First-principles data

Task: estimate the r²SCAN result for a Ga atom (bonded to 4 O; 2.96 Å from the defect) at an O vacancy (charge 0; the missing O was bonded to 3 Ga; nearest metals Ga at 1.6 Å, Ga at 1.6 Å, Ga at 3.0 Å, Ga at 3.1 Å and Ga at 3.8 Å) in Ga2O3 (amorphous) (remark: such values missed their lab check; a learned potential made the glass).
Answer: ⁷¹Ga quadrupolar coupling constant C_Q 28.8 MHz and quadrupolar asymmetry parameter ηQ 0.86

Q: What does RPBE on r²SCAN geometries give for the recoil ejection of Cl from the surface of initially bare TiN(100), then modified (N replaced by 3 Cl: 2.8 per nm²) (primary knock-on atom Cl in the topmost position, 2 Cl–Ti bonds to the slab, directed along the normal toward vacuum, 0.71 nm² cell, 0 K) (remark: not checked against measurements)?
A: The unrelaxed binding energy of Cl (cost of removal as a neutral atom, all atoms fixed) is 4.43 eV.

Task: estimate the r²SCAN result for fluorine interstitial (F_i) in a-In-Ga-Zn-O with In:Ga:Zn = 3:1:1 (at a site where it rests at charge -1 as a fluoride ion, with F bonded to Ga at 1.95 Å, Zn at 2.12 Å, In at 2.25 Å, Fermi level at the conduction band minimum, against ½F2) (remark: a learned potential made the glass; not checked against measurements; one site in one model; includes a lasting rearrangement of the glass).
Answer: ΔEf (charge -1) -2.98 eV

Task: estimate the optB88-vdW//r²SCAN+rVV10 result for the reaction HfCl4 → HfCl4* (between the inhibitors) at a full inhibitor layer of (dimethylamino)trimethylsilane (bound by SiMe3(NMe2) + H* → SiC3H9* + C2H7N; 3.4 per nm²), less one molecule per cell, on amorphous InGaZnO4 surface bearing 6.9 OH groups per nm² (1.16 nm² supercell) (remark: not checked against measurements; one patch of a glass that a learned potential made; the slab has a lower form).
Answer: adsorbed-product state energy with respect to the isolated reactants -2.07 eV